Calculated properties

1. Ag4Sn in I4/m: PBEsol density of states within about 0.4 eV of the Fermi level 0.277 states/eV per atom, shear modulus (Hill average) 26.77 GPa, Young's modulus (Hill average) 74.03 GPa, elastic constant C11 135.2 GPa, elastic constant C12 90.85 GPa, elastic constant C13 91.98 GPa
2. Ti2IrNi3 in R-3m: r²SCAN volume 13.1 Å³ per atom